With HSE06-D3(BJ)//r²SCAN+rVV10, we obtain for the reaction O-H* + Hf(NEtMe)4 → O-Hf(NEtMe)3* + HNEtMe (Hf(NEtMe)4 = tetrakis(ethylmethylamido)hafnium) at a full inhibitor layer of (dimethylamino)trimethylsilane (bound by SiMe3(NMe2) + H* → SiC3H9* + C2H7N; 2.5 per nm²), less one molecule per cell, on amorphous HfO2 with 6.7 OH per 100 Å² of surface (1.19 nm² supercell) (remark: not checked against measurements; crowded by its periodic images; one patch of a glass that a learned potential made; the top may be a constrained point on the way into the layer) a surface reaction barrier starting from the adsorbed state of 0.67 eV. Calculations on an F atom (in F5W; bonded to W) of the adsorbed product of the step WF6 → WF5* + F* on clean Ru(0001) surface (adsorbed at a surface density of 0.99 × 10¹⁴ per cm²) with r²SCAN on r²SCAN+rVV10 geometries (remark: the product may have lower forms) yield a ground-state QTAIM charge of F of -0.59 e, a Bader charge on core-ionised F, counting the hole's positive charge of 0.03 e and a number of electrons gained by the adsorbate on core-hole formation from Bader analysis, which overestimates the charge transfer of 0.80.